Calculated properties

rigid-ion Morse (force field) predicts that Sr2ZrTiO6 [Pmm2, No. 25] (remark: doubtful) has a volume per atom of 13.3 Å^3/atom.
LDA predicts that Fe3Ni3Si2 [Pmmm, No. 47] has an average DOS within approximately ±0.2 eV of the Fermi level of 0.764 states/eV per atom, a spin polarisation of the electronic states near the Fermi level of -57.98 % and a largest local magnetic moment (spin contribution) of 2.012 μB.
r2SCAN gives SnSi7 [Amm2] (-1% biaxial strain in the (001) plane) an a of 3.904 angstrom, a lattice parameter b of 7.818 angstrom, a lattice constant c of 11.25 angstrom, a crystallographic density Dx of 3.049 g cm⁻³, a mean nearest-neighbour distance of 2.372 angstrom and a minimum distance from Sn to its nearest neighbors of 2.499 angstrom.
PBE gives SrZn2Ga2 [P4/nmm, No. 129] an average DOS within approximately ±0.2 eV of the Fermi level of 0.356 states/eV per atom.
SevenNet-0 (machine-learned potential) predicts that Cu2NiSe3 [P-6m2, No. 187] has a volume per atom of 20.0 Å^3/atom.
PBE+D3(BJ) gives InGaSeTe [R3m] (+2.4% biaxial strain in the (0001) plane, other dimensions held) (remark: without LO-TO splitting) a highest optical phonon frequency at Γ of 240 cm⁻¹.
PBE gives LaFe2Ge2 [I4/mmm, No. 139] a crystallographic density Dx of 7.526 g cm⁻³, a mean nearest-neighbour distance of 2.535 angstrom, an a of 4.143 angstrom, a lattice constant c of 10.18 angstrom and a Ge-site bond length averaged over the 4 nearest neighbours of 2.354 angstrom. Experiment gives it a = 4.11, c = 10.581 Å (CeAl2Ga2 type).
PBE predicts that Ti3Ru5RhAl3 [P4mm, No. 99] (+4.5% uniaxial strain along [100]) has an average DOS within approximately ±0.4 eV of the Fermi level of 0.466 states/eV per atom, an E_strained − E_unstrained of 23.18 meV per atom and a stress along the uniaxial loading direction (positive for tension) of 11.47 GPa.